DFT results

We ran DFT (r2SCAN) on the (3-1-21) surface of Mn4GeSi3 (space group R3) and found that its surface energy is 1.64 J m⁻². When hexagonal CaAl₃ (space group #194) is calculated with DFT (r2SCAN), the volume is 20.3 Å³/atom.